Computed values

Compound, Space group, Case, Theory, Remark, Result
GaAl₆P₃As₄, "P1̄, No. 2", "neutral Ga antisite on the As site (next to 4 Al and 2 Ga), 28-atom cell", r2SCAN, -, electronic density of states near the Fermi level (within about 0.4 eV) 0.270 states/eV per atom
La3Mn4Sn4, Immm, -, HSE06, not the ground state, electronic density of states near the Fermi level (within about 0.4 eV) 0.470 states/eV per atom; spin polarization near EF -58.78 %; maximum spin magnetic moment on a single atom 4.415 μ_B
TaCo₂Cu, "Fm3̄m, No. 225", -, LDA, -, electronic density of states near the Fermi level (within about 0.4 eV) 0.534 states/eV per atom
TiIrGa₅, "P4/mmm, No. 123", -, BLYP, -, electronic density of states near the Fermi level (within about 0.4 eV) 0.567 states/eV per atom
Co2AuSi4, R-3m, "As substituting for Si (10-fold site), 1 in 16", AM05, -, electronic density of states near the Fermi level (within about 0.4 eV) 0.381 states/eV per atom
MnAu2Ga, Fm-3m, -, r2SCAN+rVV10, -, electronic density of states near the Fermi level (within about 0.4 eV) 0.344 states/eV per atom; spin polarization near EF -21.37 %; maximum spin magnetic moment on a single atom 4.227 μ_B
SrRuIr₂Ga₄, "R3̄m, No. 166", "Cu at the Ru position, 1 in 4", r2SCAN, -, electronic density of states near the Fermi level (within about 0.4 eV) 0.357 states/eV per atom
Y₂IrAuC, "P4/mmm, No. 123", "Ni at the Au position, 12.5% Ni", r2SCAN+SOC, -, electronic density of states near the Fermi level (within about 0.4 eV) 0.350 states/eV per atom
ordered Sr₀.₂₅Ca₀.₇₅Zn₂, "P3m1, No. 156", "neutral Zn-site vacancy (site 4 of 4), 36-atom cell", r2SCAN, -, electronic density of states near the Fermi level (within about 0.4 eV) 0.450 states/eV per atom
CrRu₂Sn, "R3̄m, No. 166", "Al at the Sn position, 1 in 8", r2SCAN, -, electronic density of states near the Fermi level (within about 0.4 eV) 0.333 states/eV per atom; total magnetic moment per cell 0.000 μ_B; maximum spin magnetic moment on a single atom 2.624 μ_B
cubic palladium diselenide, -, "Cd at the Pd position, 1 in 8", HSE06, -, electronic density of states near the Fermi level (within about 0.4 eV) 0.421 states/eV per atom
SrNbIr, "P4/nmm, No. 129", "Hf at the Nb position, 1 in 8", HSE06, -, electronic density of states near the Fermi level (within about 0.4 eV) 0.623 states/eV per atom
YMn2Ge2, I4/mmm, "neutral Y vacancy, 25-atom cell", optB88-vdW, -, electronic density of states near the Fermi level (within about 0.4 eV) 0.827 states/eV per atom; spin polarization near EF -23.34 %; total magnetic moment per cell 23.85 μ_B; maximum spin magnetic moment on a single atom 2.523 μ_B
Y₆Sb₅Se, "C2/m, No. 12", "neutral N interstitial, 36-atom cell", HSE06, -, electronic density of states near the Fermi level (within about 0.4 eV) 0.156 states/eV per atom
LaInAl, "Pnma, No. 62", "neutral In-site vacancy, 24-atom cell", HSE06, -, electronic density of states near the Fermi level (within about 0.4 eV) 0.558 states/eV per atom
FeCo₂InN, "P4/mmm, No. 123", "O at the N position, 1 in 6", PBEsol, -, electronic density of states near the Fermi level (within about 0.4 eV) 0.979 states/eV per atom; spin polarization near EF -39.60 %; total magnetic moment per cell 19.57 μ_B; maximum spin magnetic moment on a single atom 1.758 μ_B
Hf₃VS₄Se₄, "Pm, No. 6", -, r2SCAN+D3(BJ), -, electronic density of states near the Fermi level (within about 0.4 eV) 0.288 states/eV per atom; spin polarization near EF 68.46 %
Si₅C₃, "P3m1, No. 156", "neutral C-site vacancy (site 2 of 3), 32-atom cell", r2SCAN, -, electronic density of states near the Fermi level (within about 0.4 eV) 0.093 states/eV per atom
Zr₅Si₄, "P6₃/mcm, No. 193", "Ge at the Si position (13-fold site), 1 in 16", GAM, -, electronic density of states near the Fermi level (within about 0.4 eV) 0.517 states/eV per atom
hafnium tritelluride, "P2₁/m, No. 11", -, optB88-vdW, -, electronic density of states near the Fermi level (within about 0.4 eV) 0.334 states/eV per atom
Ti₃CN₂, "P2₁/m, No. 11", "Ge at the C position, 1 in 4", rev-vdW-DF2, -, electronic density of states near the Fermi level (within about 0.4 eV) 0.400 states/eV per atom
Ba₂IrO₄, "I4/mmm, No. 139", "F at the O position (next to 1 Ir), 1 in 20", r2SCAN, -, electronic density of states near the Fermi level (within about 0.4 eV) 0.408 states/eV per atom
Zr₃Ti₂Sb₃, "P6₃/mcm, No. 193", "W at the Ti position, 1 in 8", HISS, -, electronic density of states near the Fermi level (within about 0.4 eV) 0.606 states/eV per atom
cupric molybdate-III, "P1̄, No. 2", "W at the Cu position, 1 in 4", r2SCAN, not the ground state, electronic density of states near the Fermi level (within about 0.4 eV) 0.262 states/eV per atom; spin polarization near EF 16.66 %; total magnetic moment per cell 0.801 μ_B; maximum spin magnetic moment on a single atom 0.388 μ_B